Calculated properties

When the reaction [C3H4F3S]* + MoCl5 → Cl* + [C3H4F3S]MoCl4 at a full inhibitor layer of CF3C2H4SH (bound by CF3C2H4SH + NH2* → C3H4SF3* + NH3; 3.4 per nm²) on non-crystalline Si$_{3}$N$_{4}$ with 4.3 surface NH$_{2}$ and 4.3 surface NH per square nanometer (supercell area of 1.16 nm²) is calculated with r²SCAN+rVV10 (remark: an unconfirmed saddle; one patch of a glass that a learned potential made; the slab has a lower form), the d$_{TS}$(Mo–S), reacting atoms is 2.35 Å, the d$_{TS}$(Cl–Si), reacting atoms is 2.37 Å, the d$_{TS}$(Mo–Cl), reacting atoms is 2.51 Å and the d$_{TS}$(S–Si), reacting atoms is 2.62 Å.